Simulation summary

* ZrSiO4 [I41/amd], Be on Si's site: r2SCAN (remark: the spin is unsure) unpaired-electron count n_unp at a net charge of 0 2, unpaired-electron count n_unp at a net charge of -1 1, unpaired-electron count n_unp at a net charge of -2 0.0, local magnetic moment on the Be atom in charge state 0, within its PAW sphere -0.03 μ_B
* ordered In0.25Al0.75P [P-43m], point defect Sb_Al, atomically ordered alloy: r2SCAN unpaired-electron count n_unp at a net charge of +2 0.0, unpaired-electron count n_unp at a net charge of +1 1, unpaired-electron count n_unp at a net charge of 0 0.0, unpaired-electron count n_unp at a net charge of -1 1, local magnetic moment on the Sb atom in charge state +1, within its PAW sphere 0.10 μ_B, local magnetic moment on the Sb atom in charge state -1, within its PAW sphere 0.20 μ_B
* GaAlSb2 [P-4m2], Mn on Ga's site, an ordered alloy: r2SCAN+rVV10 unpaired-electron count n_unp at a net charge of 0 4, unpaired-electron count n_unp at a net charge of -1 5, local magnetic moment on the Mn atom in charge state 0, within its PAW sphere 4.15 μ_B, local magnetic moment on the Mn atom in charge state -1, within its PAW sphere 4.24 μ_B
* HfZrO4 [P21], Pt on Zr's site, an ordered alloy: r2SCAN (remark: the spin is unsure) unpaired-electron count n_unp at a net charge of +3 1, unpaired-electron count n_unp at a net charge of +1 1, unpaired-electron count n_unp at a net charge of 0 0.0, unpaired-electron count n_unp at a net charge of -1 1, unpaired-electron count n_unp at a net charge of -2 0.0, unpaired-electron count n_unp at a net charge of -4 0.0
* HfO2 [Pca21], As on O's site, on the 4a site with 3 Hf + 1 O neighbours at a mean 2.21 Å: r2SCAN unpaired-electron count n_unp at a net charge of +7 0.0
* zinc-blende AlP [F-43m], Nb on Al's site: r2SCAN (remark: the spin is unsure) unpaired-electron count n_unp at a net charge of +2 0.0, unpaired-electron count n_unp at a net charge of +1 1, unpaired-electron count n_unp at a net charge of 0 2, local magnetic moment on the Nb atom in charge state +1, within its PAW sphere 0.70 μ_B, local magnetic moment on the Nb atom in charge state 0, within its PAW sphere 1.30 μ_B
* cubic Sc2O3, point defect Ce_Sc, 8a site, CN = 6 (O), d_avg = 2.12 Å: r2SCAN unpaired-electron count n_unp at a net charge of +1 0.0, unpaired-electron count n_unp at a net charge of 0 1, local magnetic moment on the Ce atom in charge state 0, within its PAW sphere 0.91 μ_B